First-principles data

DFT-HSE06 run on GaAl5Sb6 (R3, No. 146), Sb_Al^0 defect (site 2 of 3), 48-atom host supercell, chemical potentials taken from the elemental phases (remark: doubtful: it includes the strain energy of another functional's geometry) finished: defect formation energy = 2.0 eV
DFT-PBEsol run on (001) FeNi2 surface (I41/amd, No. 141), film 10.5 angstroms in thickness (remark: doubtful) finished: spin polarisation near the Fermi level = -72.09 %
optB86b-vdW run on Pd3V2S8, sheet finished: theoretical largest eigenvalue gap in the neighborhood of the Fermi level = 1.786 eV, theoretical E_LUMO − E_HOMO = 1.786 eV
r2SCAN+SOC run on ditantalum silicide (I4/mcm, No. 140), In_Si defect, dopant: In, 25% finished: average DOS within approximately ±0.4 eV of the Fermi level = 0.501 states/eV per atom
DFT-r2SCAN run on Mg8Ga (I4/mmm, No. 139) finished: unit-cell edge length a = 9.396 Å, c-axis length = 4.390 Å
DFT-r2SCAN run on strontium magnesium molybdate (P-1, No. 2), As_O defect (site 1 of 3), site fraction 1/18 finished: theoretical E_LUMO − E_HOMO = 0.455 eV
DFT-r2SCAN run on Al2InGaN4 (I-4) finished: theoretical density = 5.182 g/cm^3, avg. NN distance r_NN = 1.932 Å, unit-cell edge length a = 4.569 Å, c-axis length = 9.041 Å, average distance from In to its 4 nearest neighbors = 2.137 Å, average distance from Al to its 4 nearest neighbors = 1.896 Å
DFT-HSE06 run on Sr2MgZn, thin (110)-oriented layer, film thickness ~14 Å, plane indexed on the ordered lattice finished: average DOS within approximately ±0.2 eV of the Fermi level = 0.712 states/eV per atom
MACE-MPA-0 (machine-learned potential) run on SnHgS2 (P-1, No. 2) finished: formation enthalpy = -0.2 eV per atom
MACE-MPA-0+D3(BJ) (machine-learned potential) run on ZnSi2O5 (Cmcm) finished: formation enthalpy = -2.4 eV per atom
DFT-r2SCAN run on Co3Ga2Al2 (R-3m), (0001) surface, 12.8 Å film finished: avg. NN distance r_NN = 2.415 Å, vertical distance between the film's topmost and bottommost nuclei = 11.25 Å, shortest nearest-neighbor distance = 2.393 Å
DFT-r2SCAN run on MgRh2Pt (P4/mmm) finished: unit-cell edge length a = 3.866 Å, c-axis length = 3.883 Å
DFT-HSE06 run on Cu4Hg2Si2Te3S5 (Pm, No. 6) finished: theoretical density = 5.762 g/cm^3, avg. NN distance r_NN = 2.324 Å, unit-cell edge length a = 6.680 Å, b = 8.017 Å, c-axis length = 6.752 Å, β (conventional cell) = 90.25 degrees
DFT-HSE06 run on (100) BaAg2SnS2Se2 surface (C2, No. 5), film 4.1 angstroms in thickness finished: theoretical electronic band gap = 2.8 eV
DFT-HSE06 run on Cd4ZnSe2Te3 (Imm2), neutral Cd vacancy (site 4 of 4), 30-atom cell (remark: doubtful: the moment doesn't fit the electron count, so bands are partly filled on this k-mesh) finished: theoretical largest eigenvalue gap in the neighborhood of the Fermi level = 1.051 eV, theoretical E_LUMO − E_HOMO = 0.000 eV, cell spin magnetic moment = 1.444 μB, largest local magnetic moment (spin contribution) = 0.285 μB
r2SCAN+D3(BJ) run on HfPt2S3Se3 (P3m1, No. 156), Br_S defect (site 1 of 3), site fraction 1/12 finished: substitution energy = 1.0 eV
DFT-HSE06 run on HfZr3S6 (C2/m, No. 12), Se_S defect (site 2 of 2), site fraction 1/18 (remark: doubtful: the cells may differ in a second way, such as a distortion that only some of them made, so their differences needn't come from the stated change) finished: average DOS within approximately ±0.4 eV of the Fermi level = 0.253 states/eV per atom
TM run on Sn2SiGe2 (P1, No. 1) (remark: doubtful: the average over energy may be far from the value at the Fermi level itself, and can even change the other way) finished: average DOS within approximately ±0.4 eV of the Fermi level = 0.097 states/eV per atom
AK13 run on SnSi7Ge8 (C2, No. 5), Bi_Ge defect (site 2 of 4), site fraction 1/24 finished: theoretical largest eigenvalue gap in the neighborhood of the Fermi level = 0.887 eV, theoretical E_LUMO − E_HOMO = 0.000 eV
rVV10 run on VSnPtS6 (Cm, No. 8), v_S^0 defect (next to 2 Sn and 1 V), supercell of 27 atoms finished: mean radial displacement of the defect's first coordination shell (positive outward) = 0.214 Å, maximum change in position of a host atom = 0.554 Å
PET-OMat-S (machine-learned potential) run on L12 TiPd3, As_Pd defect, site fraction 1/24 finished: substitution energy = 1.3 eV
optPBE-vdW run on Ni2AgIn2, thin (0001)-oriented layer, film thickness ~10 Å, plane indexed on the ordered lattice finished: E_vac − E_F = 4.4 eV
DFT (LDA) run on beta-Ti3Au (Pm-3n, No. 223), Co_Au defect, dopant: Co, 25% finished: average DOS within approximately ±0.4 eV of the Fermi level = 1.234 states/eV per atom
PET-MAD-S 1.6 (machine-learned potential) run on Y2Sb (P4/nmm), (100) surface, 4.4 Å film finished: surface energy per unit area = 1.0 J m⁻²